crystal; symmetry; system; theory; result; experimental value
D022 VNi3; -; at 8 GPa; PBE; "a-axis lattice constant 3.488 Å; unit cell dimension c 7.133 Å; mass per unit volume 8.688 g/cc; mean nearest-neighbour distance 2.466 Å; minimum distance from Ni to its nearest neighbors 2.466 Å; maximum first-shell Ni–neighbour separation r_max 2.494 Å"; VNi3 (D022, I4/mmm) at ambient pressure: a = 3.542, c = 7.173 Å
monoclinic CoPtGeSi; Pm, No. 6; -; PBE; "a-axis lattice constant 5.367 Å; lattice parameter b 3.528 Å; unit cell dimension c 6.062 Å; mass per unit volume 10.26 g/cc; mean nearest-neighbour distance 2.384 Å; conventional-cell β 90.63 degrees"; -